DFT results

Task: estimate the DFT (r2SCAN) result for a Zn atom (neighbours O at 1.83, 1.88 and 1.90 Å; nearest metal Zn at 2.90 Å; 2.32 Å from the defect) at an O vacancy (charge +2; the missing O was bonded to 4 Zn; nearest metals Zn at 1.9 Å, Zn at 2.0 Å, Zn at 2.3 Å, Zn at 2.4 Å and Ga at 2.9 Å) in amorphous Ga-Zn oxide (Ga:Zn = 1:5) (remark: not checked against measurements; a learned potential made the glass; without the cell's charged background, about 0.2 eV higher per unit of positive charge; with the core hole its sign may differ).
Answer: initial-state Zn 1s core-level shift (CLS) from the mean Zn binding energy in the defect-free film 1.12 eV and Zn 1s BE shift (initial state only, same atom, defective minus pristine) 1.32 eV